Simulation summary

1. (101) surface of α-cristobalite SiO2 with 4.9 Q³ silanols/nm², band of the bend of CH bonded to two C and Ru (mixed with the skeletal bend at CH bonded to two C and Ru; the 6th highest in wavenumber of 6 such; 5 modes per cell) at the reacting site before the step O-Ru(C5H5)(CO)2* + H2O → O-Ru(OH)(CO)2* + CpH (earlier: RuCpEt(CO)2 binds at O-H and loses Et as C2H6), simulation cell of 1.6 nm²: r²SCAN+rVV10 (remark: not checked against measurements) out-of-plane IR intensity per cell 14 km/mol
2. otherwise H-passivated Si(001)-(2×1) surface, band of the Si-Ge stretch of GeH3 bonded to Si (mixed with the motion of the slab's own bonds; one mode per cell) at the reacting site after the step Ge2H6(g) → GeH3* + GeH3* (at the two atoms of one dimer (bare Si and bare Sn)), simulation cell of 2.4 nm²: DFT (PBEsol) (remark: not checked against measurements; the product may have lower forms; less sure, as it couples to atoms that were held) out-of-plane IR intensity per cell 0.0 km/mol
3. clean Ru(0001), band of the bend of CH bonded to two C and Ru (mixed with the C-C stretch of CH bonded to two C and Ru; the highest in wavenumber of 6 such; 2 modes per cell) at the reacting site after the step RuCp2 → C10H9Ru* + H* (RuCp2 dissociates at a C-H bond of a ring), simulation cell of 1.0 nm²: rev-vdW-DF2 (remark: not checked against measurements; the product may have lower forms) out-of-plane IR intensity per cell 0.4 km/mol
4. β-Si3N4(0001) with NH2 and NH coverages of 6.0 and 6.0 nm⁻², band of the bend of NH bonded to two Si (one mode per cell) at the reacting site after the step N-H* + SiPh(OMe)3 → N-SiPh(OMe)2* + MeOH, simulation cell of 1.5 nm²: r²SCAN+rVV10 (remark: not checked against measurements; the product may have lower forms) out-of-plane IR intensity per cell 99 km/mol
5. hydroxylated m-HfO2(-111) with 2.3 terminal and 2.3 bridging OH groups per nm², band of the O-H stretch of hydrogen-bonded OH bonded to two Hf (the lower in wavenumber of 2 such; one mode per cell) at the reacting site after the step O-H* + SiCl4 → O-SiCl3* + HCl, simulation cell of 1.3 nm²: r²SCAN+rVV10 (remark: not checked against measurements; the product may have lower forms) out-of-plane IR intensity per cell 21 km/mol
6. amorphous InGaZnO4 with 6.9 OH per nm², band of the skeletal bend at Al bonded to C and three O (mixed with the Ga-O stretch of O bonded to Al, Ga and Zn; the higher in wavenumber of 2 such; one mode per cell) at the reacting site before the step O-AlMe(OiPr)* + H2O → O-Al(OH)(OiPr)* + CH4 (earlier: AlMe2(OiPr) monomer binds at O-H and loses Me as CH4), 1.2 nm² cell: rev-vdW-DF2 (remark: not checked against measurements; one small patch, and a learned potential made the glass; less sure, as it couples to atoms that were held) out-of-plane IR intensity per cell 44 km/mol
7. clean Ir(111), band of the scissor of CH2 bonded to two C (2 modes per cell) at the reacting site after the step Ru(EtCp)2 → C14H17Ru* + H* (Ru(EtCp)2 dissociates at a C-H bond of an ethyl's CH3), simulation cell of 1.0 nm²: DFT (PBEsol) (remark: not checked against measurements; the product may have lower forms) out-of-plane IR intensity per cell 2.6 km/mol